DFT results

We ran sX-LDA on ZnFeSe$_2$ (space group P-4m2) (remark: not the ground state) and found that its largest local spin magnetic moment μ$_{spin}$ is 3.822 μ_B. We ran r²SCAN+rVV10 on Sr$_3$Cr$_2$O$_6$ (space group I4/mmm) and found that its largest local spin magnetic moment μ$_{spin}$ is 2.412 μ_B. We ran r²SCAN+SOC on Ca2FeO3 (space group Immm) (remark: doubtful) and found that its largest local spin magnetic moment μ$_{spin}$ is 2.899 μ_B. When AlCrO2Cl2 (space group Pmm2) is calculated with r²SCAN+D3(BJ), the largest local spin magnetic moment μ$_{spin}$ is 2.553 μ_B. We ran vdW-DF2 on La2CrMoO8 (space group C2) and found that its largest local spin magnetic moment μ$_{spin}$ is 1.513 μ_B. When nickel metasilicate (NiSiO$_3$) (space group R-3) (uniaxial strain ε = -0.75% along [0001]) is calculated with PBEsol+U+SOC, the largest local spin magnetic moment μ$_{spin}$ is 1.754 μ_B and the maximum on-site orbital magnetic moment (absolute value) is 0.172 μ_B. We ran SCAN+rVV10 on MnCr$_2$Se$_4$ (space group P-1) and found that its largest local spin magnetic moment μ$_{spin}$ is 4.193 μ_B. We ran r2SCAN on SrCuO$_6$I (space group P312) (uniaxial strain ε = -0.75% along [1-100]) and found that its largest local spin magnetic moment μ$_{spin}$ is 1.020 μ_B, its energy difference ΔE with respect to the unstrained lattice is 0.348 meV atom⁻¹ and its tension-positive uniaxial stress is -1.090 GPa. We ran LAK on NiSnF$_6$ (space group R-3) (-3% axial strain along [0001] at fixed cross-section) and found that its largest local spin magnetic moment μ$_{spin}$ is 1.802 μ_B. When manganese(II) metasilicate (MnSiO$_3$) (space group Pmma) (lattice parameters set to CuSiO$_3$ values) is calculated with TASK, the largest local spin magnetic moment μ$_{spin}$ is 4.590 μ_B. When Bi2VO5 (space group Cmc21) is calculated with HSE06, the largest local spin magnetic moment μ$_{spin}$ is 1.019 μ_B. When HfV$_2$MoO$_6$ (space group R3) is calculated with vdW-DF-cx (remark: doubtful), the largest local spin magnetic moment μ$_{spin}$ is 1.862 μ_B. We ran Hartree-Fock on CsRb$_3$Co$_2$O$_4$ (space group Amm2) and found that its largest local spin magnetic moment μ$_{spin}$ is 2.874 μ_B. We ran DSH on Cd2MnI2Cl4 (space group C2/m) and found that its largest local spin magnetic moment μ$_{spin}$ is 4.671 μ_B. We ran LC-ωPBE on CsLiMnTe$_2$ (space group I-4m2) (remark: not the ground state) and found that its largest local spin magnetic moment μ$_{spin}$ is 4.645 μ_B. When CuCl$_3$ (space group C2/m) (uniaxial strain ε = -3.6% along [001]) is calculated with EV93, the largest local spin magnetic moment μ$_{spin}$ is 0.722 μ_B. We ran MS0 on iron(IV) fluoride (FeF$_4$) (space group Cmmm) (remark: not the ground state) and found that its largest local spin magnetic moment μ$_{spin}$ is 3.293 μ_B. We ran AM05 on AcCuTeO$_6$ (space group P312) (under +3.6% shear between [11-20] and [0001]) and found that its largest local spin magnetic moment μ$_{spin}$ is 0.871 μ_B, its energy difference ΔE with respect to the unstrained lattice is 3.252 meV atom⁻¹ and its shear stress τ is 2.112 GPa. We ran LDA on Sc$_2$TiSe$_4$ (space group Cmmm) (remark: doubtful: the smearing may have much effect on the result) and found that its largest local spin magnetic moment μ$_{spin}$ is 0.000 μ_B. We ran HSE06 on YCrF6 (space group R-3) (-4.5% biaxial strain in the (0001) plane) and found that its largest local spin magnetic moment μ$_{spin}$ is 2.578 μ_B, its energy difference ΔE with respect to the unstrained lattice is 4.356 meV atom⁻¹ and its avg. in-plane stress (+ = tension) is -0.780 GPa. When WV$_2$S$_2$Se$_4$ (space group Cm) (lattice parameters set to WMo$_2$S$_2$Se$_4$ values) is calculated with HSE06+D3(BJ), the largest local spin magnetic moment μ$_{spin}$ is 1.317 μ_B. When Ba$_2$IrPtO$_6$ (space group Fm-3m) is calculated with SCAN (remark: not the ground state; doubtful: a missing or small moment may come from starting with too little spin, or none), the largest local spin magnetic moment μ$_{spin}$ is 0.000 μ_B. When LiSrCuF6 (space group P312) (+2.25% uniaxial strain along [1-100]) is calculated with mBEEF, the largest local spin magnetic moment μ$_{spin}$ is 1.169 μ_B, the energy difference ΔE with respect to the unstrained lattice is 1.047 meV atom⁻¹ and the tension-positive uniaxial stress is 1.296 GPa. When BaSrLaRuO$_6$ (space group R3) is calculated with rSCAN (remark: not the ground state), the largest local spin magnetic moment μ$_{spin}$ is 2.115 μ_B. When manganous oxide (MnO) (space group Cmc2$_1$) is calculated with PBEsol (remark: doubtful: it relaxed to a cell whose proportions differ from the given one's by over 8%), the largest local spin magnetic moment μ$_{spin}$ is 3.713 μ_B. Measurements on MnO (rock-salt, Fm-3m) find an ordered moment of 4.7 μB (for Mn). When InGaAlVAs$_4$ (space group Pm) (uniaxial strain ε = +2.4% along [100]) is calculated with PBEsol, the largest local spin magnetic moment μ$_{spin}$ is 1.778 μ_B, the energy difference ΔE with respect to the unstrained lattice is 2.879 meV atom⁻¹ and the tension-positive uniaxial stress is 1.662 GPa. When CaMgVI6 (space group P312) is calculated with HSE06+D3, the largest local spin magnetic moment μ$_{spin}$ is 2.676 μ_B. We ran HISS on 1T-chromium ditelluride and found that its largest local spin magnetic moment μ$_{spin}$ is 3.431 μ_B. We ran r²SCAN+D3(BJ) on Ba2V2Se2OF2 (space group I4/mmm) (-0.75% uniaxial strain along [100]) (remark: not the ground state) and found that its largest local spin magnetic moment μ$_{spin}$ is 2.347 μ_B, its energy difference ΔE with respect to the unstrained lattice is 0.442 meV atom⁻¹ and its tension-positive uniaxial stress is -0.987 GPa. We ran HSE06 on RuCoPbO$_6$ (space group P312) (at 4 gigapascals) and found that its largest local spin magnetic moment μ$_{spin}$ is 1.767 μ_B. We ran r2SCAN on NiRhF$_6$ (space group R-3) (lattice parameters set to ZnRhF$_6$ values) and found that its largest local spin magnetic moment μ$_{spin}$ is 1.802 μ_B. When EuMnSbF (space group Pmmn) is calculated with r2SCAN, the largest local spin magnetic moment μ$_{spin}$ is 6.803 μ_B.